Calculated properties

Cl segregant at the coincidence interface between Rh(111) and β-Si3N4(0001), solute on an Rh site 0.3 Å from the interface, one per 1.56 nm², 25:3 cell match, 30° rotation, Si3N4 strain 2% and 2%; DFT (r2SCAN) (remark: not checked against measurements; an idealized interface, with no sites tried inside the Si3N4); segregation energy from a substitutional site in bulk Rh (negative if bound): -1.94 eV
Rh (fcc) sigma-9 (221)[1-10] symmetric tilt boundary containing W, substitutional at the most compressed Rh site, one solute per 0.87 nm²; DFT (r2SCAN) (remark: this method missed its lab check); segregation energy from a substitutional site in bulk Rh (negative if bound): 0.07 eV
Si impurity at the coincidence-matched Rh(111)/bilayer-graphene heterointerface, substituting on the most open Rh site, one solute atom per 0.81 nm², matched at 13:16 surface cells, rotated by 13.9°, graphene strained by -1.6% and -1.6%; r2SCAN+rVV10 (remark: not checked against measurements; an idealized interface, with no sites tried inside the graphene); segregation energy from a substitutional site in bulk Rh (negative if bound): -0.54 eV
interfacial Al in the Rh(111)/SiO2(0001) coincidence interface (crystalline SiO2, α-quartz structure, O-terminated), 1 solute per 0.81 nm², 13:4 surface unit cell match, twist angle 13.9°, SiO2 strain -1.5% and -1.5%; DFT (r2SCAN) (remark: not checked against measurements; an idealized interface, with no sites tried inside the SiO2; a lower, rearranged form isn't counted); segregation energy from a substitutional site in bulk Rh (negative if bound) (most stable site): -1.99 eV
P at the coincidence interface of Rh(111) with Ti-terminated TiN(111), one solute atom per 1.00 nm², matched at 16:13 surface cells, rotated by 13.9°, TiN strained by -0.4% and -0.4%; RPBE (remark: not checked against measurements; an idealized interface, with no sites tried inside the TiN); segregation energy from a substitutional site in bulk Rh (negative if bound) (most stable site): -0.61 eV
Al at the coincidence interface of Rh(111) with bcc Ta(110), one solute atom per 0.75 nm², matched at 6:5 surface cells, rotated by 19.5°, Ta strained by -0.4% and -2.4%; DFT (r2SCAN) (remark: not checked against measurements; an idealized interface, with no sites tried inside the Ta); segregation energy from a substitutional site in bulk Rh (negative if bound) (most stable site): -0.04 eV
interfacial Mo in the Rh(111)/Al2O3(0001) coincidence interface (alpha polymorph of Al2O3, Al-terminated), solute on an Rh site 3.2 Å from the interface, one per 0.75 nm², 3:1 cell match, 30° rotation, Al2O3 strain -2.2% and -2.2%; DFT (r2SCAN) (remark: not checked against measurements; an idealized interface, with no sites tried inside the Al2O3; the cell's two interfaces act on each other across the thin layer; the host has moments that may be an artifact); segregation energy from a substitutional site in bulk Rh (negative if bound): -0.28 eV
interfacial Cl in coherently matched Rh(111)/Ru(0001), 1 solute per 0.75 nm², 1:1 surface unit cell match, twist angle 0°, Ru strain -0.6% and -0.6%; DFT-PBEsol (remark: not checked against measurements; an idealized interface, with no sites tried inside the Ru); segregation energy from a substitutional site in bulk Rh (negative if bound) (most stable site): -0.12 eV
Ti at the Rh(111)/3C-SiC(111) coincidence interface with Si-terminated SiC, 1 solute per 0.75 nm², 4:3 surface unit cell match, twist angle 30°, SiC strain 0.7% and 0.7%; DFT (r2SCAN) (remark: not checked against measurements; an idealized interface, with no sites tried inside the SiC); segregation energy from a substitutional site in bulk Rh (negative if bound) (most stable site): -0.11 eV
Si at the Rh(111)/TaN(0001) coincidence interface with N-terminated WC-type TaN, solute replacing the most open Rh atom, one per 1.00 nm², 16:13 surface-cell coincidence, 13.9° rotation, strain on TaN 1.5% and 1.5%; DFT (r2SCAN) (remark: not checked against measurements; an idealized interface, with no sites tried inside the TaN); segregation energy from a substitutional site in bulk Rh (negative if bound): -0.12 eV